First-principles data

NaKSe (space group Pnma) by r2SCAN+rVV10 -> energy to give off solid Se 3.95 eV per Se atom, mass that the first step gives off as Se 56.0 %
příbramite (CuSbSe2) (space group Pnma) by r2SCAN+rVV10 -> energy to give off solid Se 0.49 eV per Se atom, mass that the first step gives off as Se 46.0 %
NaCsSe (space group P4/nmm) by r2SCAN+rVV10 -> energy to give off solid Se 4.02 eV per Se atom, mass that the first step gives off as Se 33.6 %
Th3NaPSe5 (space group Pmn2_1) by r2SCAN+rVV10 (remark: the crystal is unstable) -> energy to give off solid Se 0.73 eV per Se atom
ThAc3PSe5 (space group Pmn2_1) by r2SCAN+rVV10 (remark: the crystal is unstable) -> energy to give off solid Se 1.00 eV per Se atom
Al3SbSe4 (space group C2/m) by r2SCAN+rVV10 (remark: the crystal is unstable) -> energy to give off solid Se 1.10 eV per Se atom
cubic sodium selenoantimonate (space group I-43m) by r2SCAN+rVV10 -> energy to give off solid Se 0.09 eV per Se atom, mass that the first step gives off as Se 15.6 %
VCs3Se4 (space group Pnma) by r2SCAN+rVV10 -> energy to give off solid Se 1.71 eV per Se atom, mass that the first step gives off as Se 15.5 %
Cd3MgSe4 (space group I-42m) by r2SCAN+rVV10 -> energy to give off solid Se 1.43 eV per Se atom, mass that the first step gives off as Se 35.0 %
rubidium indium diselenide (space group C2/c) by r2SCAN+rVV10 -> energy to give off solid Se 1.33 eV per Se atom, mass that the first step gives off as Se 11.0 %
chalcopyrite copper gallium selenide (space group I-42d) by r2SCAN+rVV10 -> energy to give off solid Se 0.89 eV per Se atom, mass that the first step gives off as Se 32.5 %
sulvanite-type copper tantalum selenide by r2SCAN -> energy to give off solid Se 1.01 eV per Se atom, mass that the first step gives off as Se 23.0 %
CuBiP2Se6 (space group P-31c) by r2SCAN+rVV10 (remark: the crystal is unstable) -> energy to give off solid Se -0.25 eV per Se atom
Tl3TaSe4 (space group I-43m) by r2SCAN -> energy to give off solid Se 1.24 eV per Se atom, mass that the first step gives off as Se 5.3 %
TlSe-type GaInSe2 (space group I4/mcm) by r2SCAN+rVV10 (remark: the crystal is unstable) -> energy to give off solid Se 0.97 eV per Se atom
BaLa2ThSe6 (space group Pmc21) by r2SCAN+rVV10 (remark: the crystal is unstable) -> energy to give off solid Se 2.40 eV per Se atom